crystal & space group & case & method & remark & result & lab value \\
\hline
BaCaP2As2 & P-1 & - & rev-vdW-DF2 & doubtful: it includes the strain energy of another functional's geometry & formation energy from the elements -0.73 eV per atom & - \\
tetragonal Cu$_2$Bi$_2$O$_2$SSe & P4mm & - & PBEsol+D3(BJ) & - & directionally averaged hole effective mass (harmonic mean) 0.483 mₑ; VRH shear modulus G 44.85 GPa; polycrystalline Young's modulus (Hill) 117.8 GPa; elastic stiffness coefficient c$_{11}$ 180.0 GPa; elastic stiffness coefficient c$_{12}$ 85.40 GPa & - \\
monoclinic MgZn$_5$CdS$_7$ & Cm & - & r²SCAN & - & directionally averaged hole effective mass (harmonic mean) 0.526 mₑ & - \\
trigonal Li$_2$ScO$_2$F & P-3m1 & - & r²SCAN & - & mean atomic volume 9.6 Å3/atom & - \\
monoclinic V$_2$MoRuN$_2$ & C2 & - & PBEsol & doubtful: it relaxed to a cell whose proportions differ from the given one's by over 8% & mean atomic volume 10.9 Å3/atom & - \\
PtPd2 & P-3m1 & +3% biaxial strain in the (0001) plane & PBEsol & - & lowest zone-centre optic mode frequency (negative when imaginary) 90.99 1/cm & - \\
BaBSe3 & P1 & on the lattice of BaBS3 & PBEsol & without LO-TO splitting & top zone-centre optical mode 841 1/cm & - \\
ZnSnAs2 & R3m & - & PBEsol & - & lattice parameter along the a axis 4.139 angstrom; c-axis length 20.18 angstrom; D$_{calc}$ 5.558 g/cm³; mean nearest-neighbour (NN) spacing 2.495 angstrom & ZnSnAs2 (I-42d): density 5.53 g/cm³ (298 K, pycnometry) \\
trigonal SnI$_2$ & P3m1 & +3.38% shear deformation between [0001] and [1-100] & LDA & - & strain energy 1.459 meV/atom; τ$_{shear}$ 0.358 GPa & - \\
rhombohedral BaRhZn$_2$ & R-3m & - & r²SCAN & without LO-TO splitting & top zone-centre optical mode 195 1/cm & - \\
Sr4B2O6BrCl & P3m1 & - & PBEsol & without LO-TO splitting & top zone-centre optical mode 1242 1/cm & - \\
CdBe3Se3Te & R3m & - & SevenNet-l3i5 (machine-learned potential) & - & formation energy from the elements -0.60 eV per atom & - \\
MoSSe$_{3}$V & P3m1 & cell parameters taken from NbMoSSe$_{3}$ & optB88-vdW & - & net magnetic moment μ 0.15 μB per atom & - \\
CaSiN2 & I-42d & at 15 GPa & HSE06+BSE & - & electron–hole binding energy of the lowest direct excitonic state 0.535 eV; first bright exciton energy E$_X$ 5.059 eV; refractive index at 589 nm including excitonic effects 2.223 & - \\
RbMgInCl6 & P312 & on the lattice of RbMgBiCl6 & r²SCAN & - & static k value 6.1 & - \\
InFeCl6 & P-1 & - & r²SCAN & - & electron effective mass m* 2.45 mₑ & - \\
triclinic K$_6$B$_2$AsP$_3$ & P1 & - & BEEF-vdW & - & formation energy from the elements -0.44 eV per atom & - \\
rhombohedral BaCuZnSn & R3m & - & r2SCAN+SOC & - & density of electronic states g(E) within roughly 0.2 eV on either side of the Fermi level 0.565 states/eV per atom; average electron speed at the Fermi level 4.614 10⁵ m/s & - \\
trigonal In$_2$PN & P3m1 & - & r²SCAN & - & D$_{calc}$ 5.619 g/cm³; mean nearest-neighbour (NN) spacing 2.301 angstrom; lattice parameter along the a axis 3.859 angstrom; c-axis length 18.88 angstrom; average N-site bond length (4 nearest neighbors) 2.258 angstrom & - \\
trigonal Ga$_2$AlPAs$_2$ & P3m1 & at 8 gigapascals & v2-sregTM & - & computed electronic band gap 1.16 eV & - \\
hexagonal CaPtSi$_2$ & P6$_3$/mmc & cell parameters taken from CaNiSi$_2$ & PBEsol & - & density of electronic states g(E) within roughly 0.2 eV on either side of the Fermi level 0.396 states/eV per atom & - \\
orthorhombic Ba$_2$AuCu & Amm2 & - & PET-MAD-S 1.6 (machine-learned potential) & without LO-TO splitting & top zone-centre optical mode 109 1/cm & - \\
Ca2BiSbO6 & R3 & - & LDA & - & one-third of the trace of the high-frequency dielectric tensor 4.845; n$_∞$ (orientational average) 2.201; birefringence Δn (n$_e$ − n$_o$) -0.006 & - \\
tetragonal Ag$_3$InSb$_2$ & I4/mmm & - & PET-OMat-S (machine-learned potential) & - & lowest zone-centre optic mode frequency (negative when imaginary) -43.30 1/cm & - \\